Simulation summary

r²SCAN predicts that Gd₂TaO₅ (C2/m) has a theoretical least direct gap of 1.27 eV.